We ran ωB97M-V/SMD//B3LYP-D4 with no outer waters on [Fe(C6H12NO4)(H2O)2]²⁺ in aqueous solution (distorted octahedral, sextet, ligand bound by 2 alcohol OH, 1 amine N and 1 carboxyl O, protonated at coordinated alcohol O ×2; ligand, in any protonation state: bicinate) and found that its Fe charge in Knizia's intrinsic atomic orbital scheme is 1.91 e, its intrinsic atomic orbital charge on the bicinate ligand is -0.19 e, its average intrinsic atomic orbital (IAO) charge per coordinated water molecule is 0.14 e, its IAO charge on the most positive H is 0.458 e and its integrated spin density on Fe is 4.32.